Computed values

2H-GeSi, -2.4% (0001) biaxial strain by DFT-PBEsol => frequency of the lowest Γ-point optical mode (negative values denote imaginary frequencies) 66.92 cm⁻¹
Pb6Se5Te [P3m1, #156] by SevenNet-0 (machine-learned potential) => frequency of the lowest Γ-point optical mode (negative values denote imaginary frequencies) 15.26 cm⁻¹
aluminum niobium oxide (AlNbO4) [Cmmm, #65], +3% [001] uniaxial strain by DFT (LDA) => frequency of the lowest Γ-point optical mode (negative values denote imaginary frequencies) -78.91 cm⁻¹, mean high-frequency relative permittivity 5.165, directionally averaged long-wavelength refractive index 2.273
yttrium gallium nitride (YGaN2) [Pmc21, #26] by DFT-PBEsol => frequency of the lowest Γ-point optical mode (negative values denote imaginary frequencies) 81.67 cm⁻¹
tantalum niobium nitride (TaNbN2) [Pmmn, #59] by PET-MAD-S 1.6 (machine-learned potential) => frequency of the lowest Γ-point optical mode (negative values denote imaginary frequencies) 29.42 cm⁻¹
Al5As2P3 [I-4m2, #119] by DFT-PBEsol => frequency of the lowest Γ-point optical mode (negative values denote imaginary frequencies) 75.58 cm⁻¹, mean high-frequency relative permittivity 8.818, directionally averaged long-wavelength refractive index 2.970
Ti5CoAl10 intermetallic [P4mm, #99] by PET-OMat-S (machine-learned potential) => frequency of the lowest Γ-point optical mode (negative values denote imaginary frequencies) 90.41 cm⁻¹
hafnium platinum silicide (HfPtSi) [F-43m, #216], lattice fixed to that of HfNiSi by SevenNet-l3i5 (machine-learned potential) => frequency of the lowest Γ-point optical mode (negative values denote imaginary frequencies) 223.1 cm⁻¹
Cd2AgAl intermetallic [F-43m, #216] by PET-MAD-S 1.6 (machine-learned potential) => frequency of the lowest Γ-point optical mode (negative values denote imaginary frequencies) 67.95 cm⁻¹
Cd3ZnSe4 [Pm] by PET-OMAD-S (machine-learned potential) => frequency of the lowest Γ-point optical mode (negative values denote imaginary frequencies) 32.37 cm⁻¹
Ti3Si3N8 [P-6] by PET-OMat-S (machine-learned potential) => frequency of the lowest Γ-point optical mode (negative values denote imaginary frequencies) 126.0 cm⁻¹
gallium aluminum nitride (GaAlN2) [R3m, #160], strained +6.75% in shear between [11-20] and [1-100] by SevenNet-0 (machine-learned potential) => frequency of the lowest Γ-point optical mode (negative values denote imaginary frequencies) 174.6 cm⁻¹
TiTaAl2 intermetallic [Pmmm, #47] by SevenNet-0 (machine-learned potential) => frequency of the lowest Γ-point optical mode (negative values denote imaginary frequencies) 69.36 cm⁻¹
Al2S2Se2Zn [Cmm2, #35] by DFT (LDA) => frequency of the lowest Γ-point optical mode (negative values denote imaginary frequencies) 96.18 cm⁻¹
lithium copper chloride (LiCuCl2) [P4/mmm, #123] by SevenNet-l3i5 (machine-learned potential) => frequency of the lowest Γ-point optical mode (negative values denote imaginary frequencies) -30.65 cm⁻¹
cesium lutetium sulfide (CsLuS2) [R-3m, #166] by DFT-PBE => frequency of the lowest Γ-point optical mode (negative values denote imaginary frequencies) 53.02 cm⁻¹, mean high-frequency relative permittivity 5.078, directionally averaged long-wavelength refractive index 2.253, optical anisotropy Δn (n_e − n_o) -0.145
WMoS4, sheet by Stillinger-Weber (force field) => frequency of the lowest Γ-point optical mode (negative values denote imaginary frequencies) 141.7 cm⁻¹
strontium calcium cobalt arsenide (SrCaCo4As4) [C2/m, #12] by SevenNet-0 (machine-learned potential) => frequency of the lowest Γ-point optical mode (negative values denote imaginary frequencies) 48.64 cm⁻¹
RhPtAl2 intermetallic [C2/m, #12] by PET-OMat-S (machine-learned potential) => frequency of the lowest Γ-point optical mode (negative values denote imaginary frequencies) 99.04 cm⁻¹
hafnium zirconium sulfide (Hf2ZrS6) [R-3, #148] by PBE+D3(BJ) => frequency of the lowest Γ-point optical mode (negative values denote imaginary frequencies) 56.80 cm⁻¹
In3P2Sb [I-4m2, #119], -0.5% (110) biaxial strain by DFT-PBE => frequency of the lowest Γ-point optical mode (negative values denote imaginary frequencies) 41.67 cm⁻¹
As5B4Sb [R3m, #160] by SevenNet-l3i5 (machine-learned potential) => frequency of the lowest Γ-point optical mode (negative values denote imaginary frequencies) 37.29 cm⁻¹
4H-Ge [P63/mmc, #194], (0001) plane strained biaxially by -4.5%, remaining dimensions unchanged by GFN1-xTB (tight binding) => frequency of the lowest Γ-point optical mode (negative values denote imaginary frequencies) 29.40 cm⁻¹
C2HfSi [P63mc, #186] by PET-OMat-S+D3(BJ) (machine-learned potential) => frequency of the lowest Γ-point optical mode (negative values denote imaginary frequencies) 33.96 cm⁻¹
SiSn [Pmma, #51], -0.75% (001) biaxial strain by DFT-PBE => frequency of the lowest Γ-point optical mode (negative values denote imaginary frequencies) 53.16 cm⁻¹
InGaB2N4 [R3m] by PET-OMAD-S (machine-learned potential) => frequency of the lowest Γ-point optical mode (negative values denote imaginary frequencies) 86.20 cm⁻¹
iron nickel silicide (Fe3NiSi8) [Pmmm, #47] by MACE-MPA-0 (machine-learned potential) => frequency of the lowest Γ-point optical mode (negative values denote imaginary frequencies) 68.58 cm⁻¹
GeN4Si2Sn [I-4, #82] by MACE-MPA-0 (machine-learned potential) (remark: doubtful: it relaxed to a cell whose proportions differ from the given one's by over 8%) => frequency of the lowest Γ-point optical mode (negative values denote imaginary frequencies) -179.8 cm⁻¹
Ge6S3Se2Te [P4/mmm, #123] by SevenNet-l3i5 (machine-learned potential) => frequency of the lowest Γ-point optical mode (negative values denote imaginary frequencies) -160.0 cm⁻¹
potassium sodium gallium telluride (KNaGa2Te4) [I422, #97], uniaxial strain ∥ [110]: +2%, transverse dimensions constant by DFT-PBEsol => frequency of the lowest Γ-point optical mode (negative values denote imaginary frequencies) 44.28 cm⁻¹
AsNi3Si5 [P3m1, #156] by SevenNet-0 (machine-learned potential) => frequency of the lowest Γ-point optical mode (negative values denote imaginary frequencies) 28.28 cm⁻¹
Au3La intermetallic [Fm-3m, #225], lattice fixed to that of Mg3La by vdW-DF-cx => frequency of the lowest Γ-point optical mode (negative values denote imaginary frequencies) 19.68 cm⁻¹